DFT results

According to our DFT code (r²SCAN), GaP incorporating 25% GaAs and 10^19.3 beryllium atoms per cm³, grown at 1000 °C with anion share 0.5 under a hydrogen pressure of 10^−1 bar and subsequently heat-treated at 475 °C has a log10 of the hole concentration in cm⁻³ of 19.30 and a supersaturation of the dopant of -0.609 eV. At the VASP (PBEsol) level, cadmium-doped GaSe with a dopant concentration of 10^17.2 cm⁻³, grown at 900 °C with anion share 0.75 and a hydrogen partial pressure of 10^−2.5 bar shows a log10 of the hole concentration in cm⁻³ of 5.658, a log₁₀(compensating charge density/cm⁻³) of 17.48 and a supersaturation of the dopant of -0.434 eV. According to VASP (PBEsol), Ge grown at 900 °C and doped with Ga to 10^16.1 cm⁻³ has a log10 of the hole concentration in cm⁻³ of 18.78 and an acceptor level EA of 0.00790 eV. According to VASP (PBEsol), SnSe grown at 500 °C with anion share 1, incorporating 40% SnS and 10^19.9 sodium atoms per cm³ has a log10 of the hole concentration in cm⁻³ of 20.08 and a log₁₀(compensating charge density/cm⁻³) of 13.13.